Simulation summary

r2SCAN+rVV10 predicts that vacancy-compensated La-doped Pca2₁ HfO2, La on 6.25% of cation sites and vacancies on 1.56% of O sites ((001) film, ε_xx = ε_yy = +1%, single SQS cell (Hf30La2O63)) has a calculated density of 10.059 g/cc and an effective polar phonon wavenumber of 286 cm-1. transition-state theory on ωB97M-V//r2SCAN+rVV10 gives the reaction [C4H9O]* + Ru(tmm)(CO)3 → [C4H9O]Ru(tmm)(CO)2* + CO (Ru(tmm)(CO)3 = tricarbonyl(trimethylenemethane)ruthenium) at a full inhibitor layer of butanal (bound by butanal + H* → C4H9O*; 3.0 per nm²), less one molecule per cell, on hydroxylated ZrO2(-111) in the monoclinic phase, with 4.5 bridging OH/nm² (10 Pa gas pressure, 1.33 nm² cell) (remark: not checked against measurements; an unconfirmed saddle; with estimated vibrations) a lg(k/s⁻¹) for the reaction starting from the adsorbed state, 250 °C of -5.6. transition-state theory on HSE06-D3(BJ)//r2SCAN+rVV10 predicts that the reaction [C4H10O2Si]H* + HfCp(NMe2)3 → [C4H10O2Si]Hf(C5H5)(NMe2)2* + HNMe2 (HfCp(NMe2)3 = (cyclopentadienyl)tris(dimethylamido)hafnium) at a full inhibitor layer of butyltrihydroxysilane (bound by Si(nBu)(OH)3 + H* → SiC4H11O2* + H2O; 2.8 per nm²) on amorphous SiO2 with 4.1 OH/nm² (10 Pa gas pressure, 1.45 nm² cell) (remark: not checked against measurements; from a constrained structure, not a true saddle; one patch of a glass that a learned potential made; the slab has a lower form; the true top may be higher; with estimated vibrations) has an Arrhenius activation energy E_a with the adsorbed state as initial state, T = 250 °C of 0.73 eV, a lg(k/s⁻¹) for the reaction starting from the adsorbed state, 250 °C of 3.2, a log10(k_−1/s⁻¹) for the reverse step at 250 °C of -0.2 and a lg of the reactive collision probability at the surface at 250 °C of -7.4. LDA + Kubo-Greenwood on PBEsol geometries predicts that randomly distributed Si vacancies in Si2 Ti1 [Fddd] (Si-site fraction 4%, overall site fraction 2.9/100, no phonons, direction-averaged) (remark: not checked against measurements) has a ρ_0 of 64.8 micro-ohm cm and a residual resistivity per unit defect concentration of 23 μΩ cm per % of sites. r2SCAN+rVV10//rev-vdW-DF2 gives CH3CH(CH3)OH/Ru(0001) with 1.3 preadsorbed C6H5C2H5 per nm² (1.59 nm² cell, PhEt: ethylbenzene) (remark: the same calculation in rev-vdW-DF2 missed its lab check on clean surfaces) an adsorption energy E_ads (negative = bound) of -0.93 eV. PBE0-D3(BJ) gives gaseous AsMe2F a d(As-C), centre to ligand of 1.950 Å, a d(As-F), centre to ligand of 1.765 Å, an intrinsic atomic orbital partial charge on the central arsenic of 0.91 e and a QTAIM atomic charge q(As) at the central atom of 1.28 e. transition-state theory on ωB97M(2)//PBE0-D3(BJ) gives the gas-phase reaction Mo(NMe2)5 → MoH(NMe2)4 + MeN=CH2 (remark: not checked against measurements; the saddle lies below the separated products) a log10 of the high-pressure-limit unimolecular rate constant k∞ in s⁻¹ at 200 °C of -1.0, a log10 of the high-pressure-limit unimolecular rate constant k∞ in s⁻¹ at 300 °C of 1.6 and a log10 of the high-pressure-limit unimolecular rate constant k∞ in s⁻¹ at 400 °C of 3.3. GGA-PBEsol gives rutile TiO2 with 2 Al for Ti and 1 Mo for Ti in 8 formula units (lowest arrangement found, stress-free, space group Imm2, the ideal rutile cell's axes a ≤ b) (remark: not checked against measurements) a cell parameter a of 4.574 Å, a cell length b of 4.574 Å, a cell parameter along the c axis of 2.927 Å, a V/f.u. of 30.61 Å^3 and a maximum deviation of the cell angles from 90° of 1.6 deg. ωB97M-V//ωB97X-D3(BJ) predicts that gaseous InFI2 (name: fluorodiiodoindium) (remark: not checked against measurements; probably a little low, as the bonds to iodine come out too short) has a vertical EA of 1.18 eV and a vertical detachment energy of the anion of 3.23 eV. r²SCAN gives As substituting for Si at the coincidence interface of tetragonal WSi2(110) with Si-terminated 3C-SiC(111) (1 solute per 0.71 nm², 4:9 surface unit cell match, twist angle 0.2°, SiC strain -1.7% and -2.5%) (remark: not checked against measurements; an idealized interface, with no sites tried inside the SiC) an energy change on moving the solute from a substitutional site in bulk WSi2 to the most stable segregation site of -1.40 eV. LAK on r2SCAN geometries gives GaAs (F-43m) with Sn replacing 3.12% of the Ga atoms (6.9×10²⁰ cm⁻³) (regularly spaced neutral dopants, constrained to the pristine r2SCAN cell, no SO coupling) (remark: the same calculation in HSE06 missed its lab check; the sampled k-points may miss some valleys) a shift of the absorption edge to higher energy in the dopant-free host with the same number of extra electrons in jellium of 0.636 eV, a m*_e,opt of the undoped host at matched carrier density with jellium compensation of 0.211 mₑ and an unscreened plasma frequency of the undoped host with the same number of electrons in a jellium background of 2.12 eV. a collision-limit estimate on PBE0-D3(BJ) predicts that the gas-phase reaction AlHEt2 → AlHEt + Et (remark: not checked against measurements) has an upper-bound log10 k(p→∞) at 200 °C, with k in s⁻¹ of -13.7, an upper-bound log10 k(p→∞) at 300 °C, with k in s⁻¹ of -7.9 and an upper-bound log10 k(p→∞) at 400 °C, with k in s⁻¹ of -3.8. RPBE//r2SCAN+rVV10 predicts that the reaction O-H* + Mo(NtBu)2(NMe2)2 → O-Mo(NtBu)2(NMe2)* + HNMe2 (first ligand exchange) on hydroxylated α-Al2O3 substrate, (0001) face, bridging OH site density 15.3 nm⁻² (surface cell area 1.37 nm²) (remark: r2SCAN+rVV10 missed its lab check on barriers) has an activation energy from the adsorbed state of 1.78 eV and an apparent barrier referenced to separated reactants of 2.41 eV. PBEsol ΔSCF on r2SCAN+rVV10 geometries predicts that an O atom (bonded to C and Si) of gaseous methoxytrimethylsilane (SiMe3(OMe)) (isolated-molecule calculation) has an O 1s BE (vs. E_vac, one-point calibration to experiment) of 537.68 eV and an O 1s binding energy shift relative to O bonded to 2 H in gas-phase H2O of -2.22 eV. r2SCAN+rVV10 predicts that a free-standing (110) film of 8 cation layers cut from monoclinic (P21/c) HfO2 (with 2 × (O replaced by 2 F) on each face per 38 Å² cell) (remark: not checked against measurements) has an ECoN in cation layer 1 from the surface (mean of both sides) of 5.6, an ECoN in cation layer 2 from the surface (mean of both sides) of 6.9, an ECoN in cation layer 3 from the surface (mean of both sides) of 6.8 and an ECoN in cation layer 4 from the surface (mean of both sides) of 6.8. r²SCAN gives an O atom (bonded to 1 In and 2 Ga; 3.17 Å from the defect) at an O vacancy (charge +2; the missing O was bonded to 1 In and 2 Ga; nearest metals Ga at 1.9 Å, In at 2.5 Å, Ga at 2.7 Å, In at 3.4 Å and Ga at 3.5 Å) in amorphous In-Ga oxide (In:Ga = 1:1) (remark: not checked against measurements; a learned potential made the glass; includes a lasting rearrangement of the glass; without the cell's charged background, about 0.2 eV higher per unit of positive charge; with the core hole its sign may differ) an initial-state O 1s binding energy relative to the average for oxygen in the defect-free film of -0.52 eV and an initial-state oxygen 1s core-electron binding energy minus that of the same atom without the defect of -0.32 eV. r²SCAN predicts that heavily B-doped 4H-SiC (P6_3mc) with 6.25% substitution on the C sublattice (3.0×10²¹ cm⁻³) (neutral dopant in a periodic supercell, quasi-cubic site with 4 Si neighbors, undoped r2SCAN lattice parameters, 3m site symmetry, without SOC) (remark: not checked against measurements; another form is close in energy, and other methods may prefer it; its carriers are neither clearly free nor bound; the valence band edge is ill-defined) has a calculated mean energy of the majority-spin in-gap impurity band above the valence band maximum of 0.07 eV, a calculated offset from the valence band maximum to the bottom of the majority-spin in-gap dopant band of -0.31 eV, a calculated top of the majority-spin in-gap impurity band relative to the VBM of 0.60 eV, an electron occupancy of the in-gap impurity band in the majority-spin channel of 77 %, an in-gap IB weight on B (majority spin, ↑) of 25 % and a weight on the first coordination shell of B of the majority-spin impurity band (IB) within the bandgap of 25 %. GGA-PBEsol gives an individual ruthenium adatom on a two-monolayer pseudomorphic silver film on Mo(110) (remark: not checked against measurements; the added element's arrangement is assumed) a ΔE_hop, easy direction of 0.527 eV and an activation barrier for atomic exchange between the adatom and the surface layer of 0.813 eV. r2SCAN+SOC predicts that L10 VRh (r2SCAN-relaxed structure) (remark: the lattice has imaginary phonons at 295 K in one or more functionals) has a resistivity–mean free path product for transport along a, constant-λ approximation of 5.02 ×10⁻¹⁶ Ω m², a ρλ along the c axis at constant λ of 5.78 ×10⁻¹⁶ Ω m² and a ρλ product (constant mean free path, from the direction-averaged conductivity) of 5.25 ×10⁻¹⁶ Ω m². rev-vdW-DF2 on r2SCAN+rVV10 geometries gives one aluminum atom on an unsupported 1T-ZrS2 monolayer with two sulfur vacancies, one on each side, at the closest possible distance (remark: not checked against measurements; the empty opening is metastable) a barrier to cross the sheet from its landing position of 0.84 eV. HSE gives O_i in low-density a-InGaZnO4 (ρ = 5.24 g/cm³) (peroxide when q = 0, with d(O–In) = 2.18, 2.21 Å for one O, d(O–Ga) = 1.96 Å and d(O–In) = 2.22 Å for the other) (remark: a learned potential made the glass; not checked against measurements, and a related check on crystals missed; one site in one model) a (0/2-) CTL above the VBM of 1.21 eV. r2SCAN+rVV10 gives the etch step CH3Cl(g) → CH3 (on 1 Pt) + Cl (on 3 Pt) (CH3Cl breaking its C-Cl bond) on bare platinum (111) facet (surface unit cell of 1.07 nm²) (remark: its electronic state is in doubt) an atomic charge of the reacting C atom at the transition state from Bader analysis of -0.08 e and an atomic charge of the reacting Cl atom at the transition state from Bader analysis of -0.29 e. transition-state theory on CCSD(T)//PBE0-D3(BJ) predicts that the gas-phase reaction S(OtBu)2 → S(OH)(OtBu) + Me2C=CH2 (remark: not checked against measurements) has a log10 of the high-pressure-limit unimolecular rate constant k∞ in s⁻¹ at 200 °C of -10.4, a log10 of the high-pressure-limit unimolecular rate constant k∞ in s⁻¹ at 300 °C of -6.1 and a log10 of the high-pressure-limit unimolecular rate constant k∞ in s⁻¹ at 400 °C of -3.1. r2SCAN+rVV10 with HSE06 band edges gives a substitutional gallium impurity at the tungsten site (Ga_W) in 2H-WSe2 [P63/mmc] (remark: this method missed its lab check) a highest stable charge state of 0.00 e. HISS predicts that V_O + 2 F near the a-SiO2/a-InGaZnO4 interface (3.3 Å from interface 1 on the amorphous InGaZnO4 side) (remark: one site in one model; includes a wider rearrangement of the stack; a lower structure may be missing; not checked against measurements) has a passivation energy gain relative to 2 free F atoms (positive = bound), for the Fermi level at E_V in a-InGaZnO4 of 2.46 eV and a total binding energy with respect to 2 isolated F atoms (positive = stable), Fermi level at the middle of the a-InGaZnO4 band gap of 6.01 eV. GGA-PBEsol gives wz-AlN with a cation-site Cr concentration of 41.7% (stress-free, single Al28Cr20N48 special quasirandom structure, collective polarization reversal through the hexagonal-BN-like intermediate) (remark: not checked against measurements; an electronic state is unsure; a structure has almost no gap, so the k-mesh may be too coarse) an energy of the polarization-reversed state with respect to the starting state, for a fixed dopant arrangement of -2.5 meV per formula unit. r2SCAN+rVV10 gives the band of the bend of NH bonded to three Al (2 modes per cell) at the reacting site after the step N-H* + Hf(NEtMe)4 → N-Hf(NEtMe)3* + HNEtMe on AlN(10-10) slab with a single H adsorbed on every top-layer N and a single NH2 on every top-layer Al (0.9 nm² supercell) (remark: not checked against measurements; noisy force constants; the product may have lower forms) an absolute IR intensity A per cell (E-field perpendicular to the surface) of 0.5 km/mol. DFT-LDA predicts that Be-doped m-ZrO2 (P21/c), 9.38 cat% Be, with 4.69% compensating O vacancies (cell and ions relaxed to zero stress, single Zr29Be3O61 SQS cell) has an ε_r^S (static, mean) of 17.8, a smallest principal component of the clamped static dielectric tensor of 15.6, an intermediate principal static dielectric constant (strain-clamped) of 18.5 and a highest principal static relative permittivity at constant strain of 19.3. scalar-relativistic MP2 gives an isolated Sb⁰–Bi⁰ atom pair (lowest state found, head-on (180° c.m. scattering), c.m. energies) (remark: not checked against measurements) a distance of closest approach at 300 eV of 1.051 Å. ωB97X-D3(BJ) gives gaseous HfCl(OMe)3⁺ (doublet, cation of: chlorotrimethoxohafnium) a Hf–Cl interatomic distance of 2.330 Å, a shortest centre–ligand Hf–O bond distance of 1.874 Å, a longest Hf(center)–O(ligand) distance of 2.194 Å, a smallest ∠(Cl–Hf–O) of 101 deg, a largest chlorine–hafnium–oxygen bond angle of 114 deg and a smallest oxygen–hafnium–oxygen angle of 105 deg. LC-ωPBE-D3(BJ)/SMD//B3LYP-D4 gives the aqueous cleavage of the Si-N bond of Si(OSi(OH)3)(OH)2-NHSiH3 (a cluster model of nitride with silica on it) by F⁻ (explicit solvation by 3 further H2O, 1 mol dm⁻³ etchant, by an associative mechanism) (remark: this method missed its lab check) a ΔG of the product complex vs. separated reactants (25 °C) of -5.7 kJ mol⁻¹. PBEsol on rescaled r2SCAN geometries predicts that the substitutional-interstitial Si-H pair (Si on the Cu site) in Cu [Fm-3m] (108-site supercell, pair separation 3.16 Å, 3 common host neighbors, H coordinated by 6 Cu) (remark: not checked against measurements) has a binding energy of the complex (positive if association is favoured) of -0.026 eV.